Computed values

When Co8Ge in I4/mmm is calculated with r²SCAN, the critical tensile strain εc at peak stress is 36 % and the theoretical tensile strength along c is 32.2 GPa.

We ran r²SCAN on ScCo3Al2 in P-3m1 and found that its critical tensile strain εc at peak stress is 20 % and its theoretical tensile strength along c is 19.3 GPa.

When TaN in P-62m is calculated with r²SCAN, the critical tensile strain εc at peak stress is 32 % and the theoretical tensile strength along c is 79.4 GPa.

When EuCu2O4 in I41/a is calculated with r²SCAN, the critical tensile strain εc at peak stress is 20 % and the theoretical tensile strength along c is 31.0 GPa.

When CuTa2O6 in P42/mnm is calculated with r²SCAN, the critical tensile strain εc at peak stress is 21 % and the theoretical tensile strength along c is 35.2 GPa.

When LaAl4 in I4/mmm is calculated with r²SCAN, the critical tensile strain εc at peak stress is 16 % and the theoretical tensile strength along c is 10.0 GPa.

We ran r²SCAN on calcium magnesium silicide (CaMgSi) in P4/nmm and found that its critical tensile strain εc at peak stress is 12 % and its theoretical tensile strength along c is 6.03 GPa.

When Sr5Al9 in R-3m is calculated with r²SCAN, the critical tensile strain εc at peak stress is 12 % and the theoretical tensile strength along c is 5.25 GPa.

We ran r²SCAN on ordered VW0.5Mo0.5 in F-43m and found that its critical tensile strain εc at peak stress is 18 % and its theoretical tensile strength along a cube axis is 31.6 GPa.

When ThAl3 in P6_3/mmc is calculated with r²SCAN, the critical tensile strain εc at peak stress is 16 % and the theoretical tensile strength along c is 13.6 GPa.

We ran r²SCAN on CaZn3Pt4O12 in Im-3 and found that its critical tensile strain εc at peak stress is 12 % and its theoretical tensile strength along a cube axis is 16.6 GPa.

When Ca2TiO4 in I4/mmm is calculated with r²SCAN, the critical tensile strain εc at peak stress is 10 % and the theoretical tensile strength along c is 6.83 GPa.

When Ta4N5 in I4/m is calculated with r²SCAN, the critical tensile strain εc at peak stress is 12 % and the theoretical tensile strength along c is 41.7 GPa.

We ran r²SCAN on Zr3V3C in Fd-3m and found that its critical tensile strain εc at peak stress is 28 % and its theoretical tensile strength along a cube axis is 27.3 GPa.

When rock-salt thorium nitride in Fm-3m is calculated with r²SCAN, the critical tensile strain εc at peak stress is 16 % and the theoretical tensile strength along a cube axis is 19.9 GPa.

We ran r²SCAN on CaPt6Ga4 in P-6m2 and found that its critical tensile strain εc at peak stress is 28 % and its theoretical tensile strength along c is 20.2 GPa.